Simulation summary

reaction NiCp2(g) + 2/3 Si3H8(g) → NiSi2(s) + 2 CpH(g) + 5/3 H2(g) by RPBE//rev-vdW-DF2 (remark: this method missed its lab check, putting depositions too far uphill) → reaction energy from total electronic energies -2.04 eV, Gibbs free energy of reaction at 200 °C and 1 bar partial pressure of each gas -2.99 eV, Gibbs free energy of reaction at 300 °C and 1 bar partial pressure of each gas -3.20 eV, Gibbs free energy of reaction at 400 °C and 1 bar partial pressure of each gas -3.40 eV
reaction MoH2Cp2(g) + 5 N2H4(g) → Mo(s) + 10 HCN(g) + 11 H2(g) by RPBE//rev-vdW-DF2 (remark: this method missed its lab check, putting depositions too far uphill) → reaction energy from total electronic energies 8.82 eV, Gibbs free energy of reaction at 200 °C and 1 bar partial pressure of each gas -4.23 eV, Gibbs free energy of reaction at 300 °C and 1 bar partial pressure of each gas -6.35 eV, Gibbs free energy of reaction at 400 °C and 1 bar partial pressure of each gas -8.50 eV
reaction 1/2 [RuF5]2(g) + 5/6 B2H6(g) → Ru(s) + 5/3 BF3(g) + 5/2 H2(g) by r²SCAN+rVV10//rev-vdW-DF2 (remark: this method missed its lab check, putting depositions too far uphill) → reaction energy from total electronic energies -8.32 eV, Gibbs free energy of reaction at 200 °C and 1 bar partial pressure of each gas -10.27 eV, Gibbs free energy of reaction at 300 °C and 1 bar partial pressure of each gas -10.62 eV, Gibbs free energy of reaction at 400 °C and 1 bar partial pressure of each gas -10.97 eV
reaction 3 Ir(CH2CHCH2)3(g) + 5 SiH4(g) → Ir3Si5(s) + 9 CH3CHCH2(g) + 11/2 H2(g) by RPBE//rev-vdW-DF2 (remark: this method missed its lab check, putting depositions too far uphill) → reaction energy from total electronic energies -12.75 eV, Gibbs free energy of reaction at 200 °C and 1 bar partial pressure of each gas -17.31 eV, Gibbs free energy of reaction at 300 °C and 1 bar partial pressure of each gas -18.32 eV, Gibbs free energy of reaction at 400 °C and 1 bar partial pressure of each gas -19.33 eV